Q: What does PBEsol ΔSCF on r²SCAN+rVV10 geometries give for a Ni atom (in C5H5Ni; bonded to 5 C, and to O of the surface) of the adsorbed product of the step O-H* + NiCp2 → O-Ni(C5H5)* + CpH on α-cristobalite SiO₂(101) with 4.9 Q³ silanols/nm² (surface concentration Γ = 0.61 nm⁻²) (remark: not checked against measurements; the product may have lower forms; less sure, as electrons probably drifted into a level that the hole pulls down; about the mean of a spin-split line; functionals disagree widely; less sure for a transition metal in a compound)?
A: The Ni 2p3/2 binding energy shift relative to Ni bonded to 4 C in gas-phase Ni(CO)₄ is -1.52 eV.

Task: estimate the rev-vdW-DF2 result for the band of the Al-O stretch of O bonded to three Al and Hf (mixed with the antisymmetric Al-O stretch of O bonded to three Al and Hf; Hf-O stretch of O bonded to three Al and Hf; one mode per cell) at the reacting site after the step HfCl4 → HfCl3* + Cl* on bare (0001) surface of α-Al₂O₃ (1.4 nm² supercell) (remark: other bonds also changed, which the equation doesn't show; the product may have lower forms).
Answer: mean bond length ⟨r⟩ of the stretching bonds 1.862 Å

Task: estimate the r²SCAN + T-matrix and Boltzmann transport result for nitrogen at an interstitial site (Nᵢ) in InP (zero net charge, N↑ − N↓ = 1) (remark: this method missed its lab check; leaves out scattering by the defect's spin or reorientation; rough, as an atom is too loosely held to be harmonic).
Answer: lattice contribution to the thermal conductivity at room temperature with 1 × 10¹⁷ defects per cm³ 63.8 W/(m K), lattice thermal conductivity at room temperature for a defect concentration of 1 × 10¹⁸ cm⁻³ 60.6 W/(m K), κ_lat(300 K) at a defect concentration of 1×10¹⁹ cm⁻³ 45.8 W/(m K), lattice thermal conductivity κL (300 K, 1e20 defects/cm³) 24.3 W/(m K) and lattice thermal conductivity at room temperature for a defect concentration of 1 × 10²¹ cm⁻³ 10.8 W/(m K)

Task: estimate the r²SCAN result for the F-43m phase of AlSb with Mg-for-Al substitution at 6.25% of the Al positions (doping level 1.1×10²¹ cm⁻³) (regular array of uncharged dopant atoms, r2SCAN+rVV10-optimized cell of the undoped host, spin-orbit effects omitted) (remark: not checked against measurements).
Answer: relative band velocity at EF (doped/undoped, with the dopant-array band-folding correction) 0.94, fraction of spectral weight remaining in the unfolded band at the Fermi surface (FS) 82 %, proportion of the band's wavefunction weight on Mg sites at E = EF 1.0 % and projected weight of the undoped band on the atom to be replaced, at the Fermi surface 0.9 %

Q: What does r²SCAN give for an O atom (bonded to 4 Zn; 3.81 Å from the defect) at interstitial H (charge -1; as a hydroxyl; nearest metals Zn at 2.3 Å, Zn at 2.3 Å, Zn at 2.6 Å, In at 2.6 Å and In at 2.6 Å) in amorphous oxide of In and Zn in the atomic ratio 1:5 (remark: not checked against measurements; a learned potential made the glass; metals trap two of the electrons, and in HSE06 such forms are almost never as stable as charge +1; without the cell's charged background, about 0.2 eV higher per unit of positive charge; with the core hole its sign may differ)?
A: The initial-state ΔBE(O 1s) vs. the O mean in the defect-free film is 0.00 eV and the O 1s BE shift (initial state only, same atom, defective minus pristine) is 0.36 eV.

Q: What does r²SCAN+rVV10 give for an O vacancy near the interface of amorphous HfO2 on amorphous SiO2 (model 2) (0.6 Å into the amorphous SiO2 from interface 1, total charge 0, reaction: the O vacancy + H2 → 2 H on its cations) (remark: one path at one site in one model; the bonds that change differ from those named; not checked against measurements)?
A: The IS energy referenced to the separated reactants, neutral site and gas-phase H₂ is 0.22 eV, the transition-state energy relative to the isolated neutral site and gas-phase H₂ is 2.42 eV and the final-state energy relative to the isolated neutral site and gas-phase H₂ is -0.15 eV.

Q: What does r²SCAN+rVV10 give for polar Pca2₁ HfO₂ containing Lu on 6.25% of cation sites together with compensating O-site vacancies on 1.56% of O sites (film orientation (001), biaxial strain -2%, one Hf₃₀Lu₂O₆₃ SQS, switching path: uniform, via tetragonal) (remark: not checked against measurements)?
A: The polarization reversal barrier is 64.7 meV per formula unit, the E_reversed − E_initial (dopants fixed in place) is 13.5 meV per formula unit and the ferroelectric polarization Ps along c, half of the total reversal 2P_s is 55.2 μC/cm2.

Q: What does r²SCAN with half a core hole give for an O atom (neighbours Ga at 1.85 Å (which has 4 O), Zn at 2.07 Å (5 O), Zn at 2.12 Å (5 O), In at 2.18 Å (6 O)) in glassy InGaZnO₄ (pristine, quenched model 6, 1 eV broadening, energies calibrated against the measured ZnO peak) (remark: such values missed their lab check; a learned potential made the glass)?
A: The leading-edge position of the O K-edge XAS at σ_abs = 0.25 Mb is 532.66 eV, the O K-edge XAS intensity-weighted average energy (IWAE, 528–548 eV) is 538.79 eV, the O K-edge XANES peak energy (peak 1 of 3) is 535.8 eV, the absorption peak position E_peak at the O K edge (peak 2 of 3) is 539.1 eV and the O K-edge photoabsorption peak location (no. 3 of 3) is 543.3 eV.

Q: What does RPBE//rev-vdW-DF2 give for SiH₂I adsorbed on the Si-terminated Mo₃Si(110) surface pre-covered by 5.9 I nm⁻² (1.35 nm² surface supercell) (remark: the same calculation in rev-vdW-DF2 missed its lab check on clean surfaces; an adsorbed state may be short-lived)?
A: The weakening of adsorption relative to the clean surface (positive if weaker) is 1.98 eV.

Q: What does RPBE on r²SCAN geometries give for gallium diffusing by the vacancy mechanism in MoC [P6̄m2] (substitutional on the C site, paired with V_C) (remark: not checked against measurements; activation energies built on it missed their lab check)?
A: The in-plane migration barrier, (001) plane is 2.12 eV, the upper bound on the migration barrier for three-dimensional diffusion is 4.69 eV and the peak energy of the highest impurity–vacancy exchange step, measured from the most strongly bound impurity–vacancy pair is 1.54 eV.

Q: What does binary-encounter-Bethe (BEB) theory on G0W0 levels//ωB97X-D3(BJ) give for gaseous RhCp(py) (name: (cyclopentadienyl)(pyridine)rhodium) (remark: not checked against measurements)?
A: The total electron impact ionisation cross-section at 8 eV is 0.164 Å², the total electron impact ionisation cross-section at 10 eV is 1.35 Å², the total electron impact ionisation cross-section at 12 eV is 3.44 Å², the total electron impact ionisation cross-section at 15 eV is 7.21 Å², the total electron impact ionisation cross-section at 20 eV is 14.1 Å² and the total electron impact ionisation cross-section at 30 eV is 23.9 Å².

Task: estimate the HISS result for the oxygen vacancy with an added hydrogen atom near the interface of amorphous SiO₂ deposited on β-Ga₂O₃(2̄01) (interface 1, 1.0 Å deep in β-Ga₂O₃) (remark: one site in one model; the passivant doesn't stay bonded at the defect; its depth differs with its charge; not checked against measurements).
Answer: E_bind of H (isolated-atom reference, positive = stable against loss of the atom), same charge +1 with and without the atom 4.47 eV and binding energy (positive if bound) relative to a free H atom (Fermi level at the CBM of β-Ga2O3) 2.08 eV

Q: What does HSE06 give for the complex formed by a magnesium atom occupying a boron lattice site and an oxygen atom occupying a nitrogen lattice site (MgB–ON) in h-BN [P6₃/mmc] (at the measured lattice, charge -1, spin 1/2, about Cs symmetry, nucleus: B with 3 N at 1.48 to 1.51 Å, with the most spin) (remark: in a test radical the isotropic part was over 25% off the all-electron value)?
A: The smallest-magnitude ¹¹B A-tensor principal component is 53.4 MHz, the middle ¹¹B hyperfine tensor eigenvalue (ordered by magnitude) is 53.6 MHz, the largest-magnitude principal value of A(¹¹B) is 132 MHz and the core contribution to A_iso(¹¹B) is -33.2 MHz.

Task: estimate the HSE06-D3(BJ)//r²SCAN+rVV10 result for the reaction Ti(NMe2)4 → Ti(NMe2)3* + NMe2* (dissociative adsorption) on AlN(101̄0) surface, no adsorbates or surface termination groups (surface cell area 0.93 nm²) (remark: not checked against measurements).
Answer: adsorption energy before reaction (negative if bound) -5.11 eV and ΔE_rxn from the separated reactants to the product -5.32 eV

Q: What does LAK on r²SCAN geometries give for an In atom (bonded to 5 O and 1 H; to 5 O without the defect; 2.38 Å from the defect) at an O vacancy holding one H (charge -1; as H on metal; the missing O was bonded to 3 In; nearest metals In at 1.7 Å, In at 1.9 Å, In at 2.2 Å, In at 3.3 Å and In at 3.7 Å) in glassy In₂O₃ (remark: such values missed their lab check, which had only other elements; a learned potential made the glass; the structure isn't a minimum in HSE06; it may ionize in a larger cell; metals trap two of the electrons, and in HSE06 such forms are almost never as stable as charge +1)?
A: The ¹¹⁵In quadrupole coupling C_Q (eQV_zz/h) is 261 MHz.

Task: estimate the HSE06 on r²SCAN+rVV10 geometries result for polar Pca2₁ HfO₂ containing Y on 6.25% of cation sites together with compensating O-site vacancies on 1.56% of O sites (uniform switching with polar-spacer interchange, (001) film, ε_biax = +2%, one quasirandom Hf₃₀Y₂O₆₃ cell) (remark: not checked against measurements; the path passes a structure below both polar states; probably an upper bound; may be too low, as this method's own top may lie elsewhere).
Answer: polarization reversal barrier 9.6 meV per formula unit

Q: What does LDA give for polar orthorhombic (Pca21) Hf0.5Zr0.5O2 with Sn on 6.25% of the cation sites ((001) film at 0% biaxial strain, one quasi-random Hf15Zr15Sn2O64 cell, uniform polarization reversal with oxygen crossing the cation planes, through Pbcm) (remark: the same calculation in r2SCAN+rVV10 missed its lab check; real films switch at far lower fields)?
A: The intrinsic Ec from the steepest slope of the path (forward) is 16.0 MV/cm and the intrinsic coercive field for backward switching, from the steepest slope of the energy path is 16.0 MV/cm.

Q: What does r²SCAN give for Mg on Si's site next to interstitial O in 4H-SiC [P63mc] (4H polytype, charge 0, on the C site with 4 Si at 1.88 to 1.90 Å and the Si site with 4 C at 1.88 to 1.89 Å, atom: C with 1 O at 1.32 Å, 2 Si at 1.83 to 1.84 Å and 1 Mg at 2.41 Å, 1.3 Å from the defect)?
A: The ground-state q_Bader(C) is -0.64 e.

Task: estimate the DD-r²SCAN + one-dimensional multiphonon theory with HSE06 coupling result for a copper atom occupying a titanium lattice site (CuTi) in anatase (TiO₂) (total magnetization (μB): 3 for q = 0, 2 for q = -1) (remark: the same atoms are lower as another defect; the host also self-traps holes; from an extrapolated curve; near or past the s-wave limit, so it only shows fast capture; such values missed their lab check badly, and real capture can be far faster).
Answer: σp(T = 300 K) for direct multiphonon capture of a hole at a defect of charge -1 3.2e-14 cm²

Task: estimate the PBE0-D3(BJ) on r²SCAN+rVV10 geometries result for one He atom in GeO₂ with an amorphous structure (lowest-energy site in one cell, centered 3.26 Å from the nearest atom of the pristine glass, shortest contact He–O 3.26 Å) (remark: not checked against measurements; a learned potential made the glass).
Answer: solution energy (relative to the free gas, negative if bound) -0.06 eV

Q: What does ωB97M-V//ωB97X-D3(BJ) give for the exchange reaction WH₂Br₃(g) + AlH₃(g) → WH₃Br₂(g) + AlH₂Br(g) (remark: not checked against measurements; strong spin-orbit coupling is left out)?
A: The 298 K reaction enthalpy is -50.1 kJ/mol, the ΔGr at 1 bar and 100 °C is -54.8 kJ/mol, the ΔGr at 1 bar and 200 °C is -56.7 kJ/mol, the ΔGr at 1 bar and 300 °C is -58.8 kJ/mol and the ΔGr at 1 bar and 400 °C is -60.9 kJ/mol.

Task: estimate the r²SCAN result for O-site N near the a-HfO₂/a-InGa₃Zn₂O₈ interface (site with 2 Hf and 1 In neighbors in amorphous InGa₃Zn₂O₈, 0.1 Å away from interface 1) (remark: one site in one model; includes a wider rearrangement of the stack; not converged with the cell's size; the same calculation in HSE06 missed its lab check).
Answer: defect effective U parameter centered on charge state +4 0.17 eV and defect effective U parameter centered on charge state +3 0.78 eV

Task: estimate the DD-r²SCAN result for Ta on Hf's site in HfZrO4 [Pc] (net spin 2 μB at charge -1 and 1 μB at charge -2) (remark: one charge is never the lowest (negative U)).
Answer: (-/2-) level relative to the valence band maximum 5.75 eV and (-/2-) level's depth below the conduction band minimum 0.58 eV

Task: estimate the r²SCAN + transition-state theory result for interstitial O in amorphous In-Ga-Zn oxide (In:Ga:Zn = 3:1:1) (mean over sites) (remark: a learned potential made the glass; not checked against measurements; it may sooner change its charge at most sites; a lower hop is often missed).
Answer: lg of the lowest-barrier migration-hop rate of the surplus oxide ion in s⁻¹, charge -2, at 100 °C 1.0, lg of the lowest-barrier migration-hop rate of the surplus oxide ion in s⁻¹, charge -2, at 250 °C 4.5 and lg of the lowest-barrier migration-hop rate of the surplus oxide ion in s⁻¹, charge -2, at 400 °C 6.4